Computed values

| Compound | Space group | Functional | Result |
|---|---|---|---|
| SrTlBi2 | P4/mmm | DFT (r2SCAN) | ρ_calc 9.15 g cm⁻³; decomposition energy (negative if stable) 23 meV per atom; energy of cohesion 2.63 eV atom⁻¹; electronic DOS g(E_F) 0.34 per eV per atom |
| NaPt2RhO6 | R3 | DFT (r2SCAN) | ρ_calc 7.30 g cm⁻³; decomposition energy (negative if stable) 34 meV per atom; energy of cohesion 4.41 eV atom⁻¹ |
| CeRhAs | Pnma | DFT (r2SCAN) | ρ_calc 8.72 g cm⁻³; energy of cohesion 5.35 eV atom⁻¹ |
| ordered Cs0.5Na0.5O | Pmmn | DFT (r2SCAN) | ρ_calc 4.32 g cm⁻³; decomposition energy (negative if stable) 46 meV per atom; energy of cohesion 2.98 eV atom⁻¹ |